Computed values

A substitutional gallium impurity at the silicon site in α-quartz SiO2 (#154) (spin-polarized, total moment 1 μB at charge state 0 and 0 μB at charge state -1) was studied in r²SCAN (remark: from an extrapolated curve; such barriers missed their lab check, and real ones can be far lower), where its classical hole-capture energy barrier from the crossing of the configuration-coordinate curves, initial charge -1 equals 0.04 eV and its Marcus hole-capture barrier, q = -1 equals 0.03 eV.
Within DD-r2SCAN, a substitutional antimony impurity at the nitrogen site in GaN (spin-polarized, total moment 1 μB at charge state +1 and 0 μB at charge state 0) (remark: such barriers missed their lab check, and real ones can be far lower) is found to have a classical thermal barrier for electron capture from the 1D configuration-coordinate model, starting charge state +1 of 1.57 eV, a nonradiative electron capture barrier in the Marcus approximation, charge state +1 before capture of 1.98 eV and a Marcus hole-capture barrier, q = 0 of 0.22 eV.
Within r²SCAN, an interstitial iridium atom in β-Si3N4 (spin-polarized, total moment 1 μB at charge state 0 and 0 μB at charge state -1) (remark: the carrier changes its orbital on the way; from an extrapolated curve; such barriers missed their lab check, and real ones can be far lower) is found to have a classical hole-capture energy barrier from the crossing of the configuration-coordinate curves, initial charge -1 of 0.32 eV.
An interstitial carbon atom in monoclinic HfO2 (spin-polarized, total moment 0 μB at charge state +2 and 1 μB at charge state +1) was studied in r²SCAN (remark: the host also self-traps holes; such barriers missed their lab check, and real ones can be far lower), where its classical hole-capture energy barrier from the crossing of the configuration-coordinate curves, initial charge +1 equals 0.22 eV and its Marcus hole-capture barrier, q = +1 equals 0.29 eV.
An interstitial molybdenum atom in Si (spin-polarized, total moment 1 μB at charge state +1 and 0 μB at charge state 0) was studied in r²SCAN (remark: the carrier changes its orbital on the way; from an extrapolated curve; such barriers missed their lab check, and real ones can be far lower), where its classical hole-capture energy barrier from the crossing of the configuration-coordinate curves, initial charge 0 equals 0.00 eV.
Within DD-r2SCAN, a gallium self-interstitial in β-Ga2O3 (#12) (spin-polarized, total moment 0 μB at charge state +3 and 1 μB at charge state +2) (remark: one charge is never the lowest (negative U); the host also self-traps holes; such barriers missed their lab check, and real ones can be far lower) is found to have a classical hole-capture energy barrier from the crossing of the configuration-coordinate curves, initial charge +2 of 1.38 eV.
Within r²SCAN, a vacancy–vacancy defect pair (Vac_O–Vac_In) in InGaZnO4 (#10) (ordered cations, In-site coordination 6 O (2.19 Å mean) and O-site coordination 3 In + 1 Zn (2.12 Å mean), magnetic moment 1 μB at charge +2 and 2 μB at charge +1, metastable structure in charge state +1) (remark: one charge is never the lowest (negative U); a lower electronic state was found; one charge would lose its carrier to a band; from an extrapolated curve; such barriers missed their lab check, and real ones can be far lower) is found to have a classical thermal barrier for electron capture from the 1D configuration-coordinate model, starting charge state +2 of 0.25 eV, a nonradiative electron capture barrier in the Marcus approximation, charge state +2 before capture of 0.26 eV and a Marcus hole-capture barrier, q = +1 of 0.46 eV.
A nitrogen–hydrogen defect pair (N_i–H_i) in 4H-SiC (#186) (spin-polarized, total moment 1 μB at charge state +1 and 0 μB at charge state 0) was studied in HSE06 (remark: such barriers missed their lab check, and real ones can be far lower), where its classical thermal barrier for electron capture from the 1D configuration-coordinate model, starting charge state +1 equals 2.20 eV, its nonradiative electron capture barrier in the Marcus approximation, charge state +1 before capture equals 2.07 eV, its classical hole-capture energy barrier from the crossing of the configuration-coordinate curves, initial charge 0 equals 0.01 eV and its Marcus hole-capture barrier, q = 0 equals 0.01 eV.